First-principles data

Calculations on GeSi4C5 [R3m] with r2SCAN+rVV10 (remark: doubtful: it includes the strain energy of another functional's geometry) yield a formation enthalpy of 0.55 eV per atom.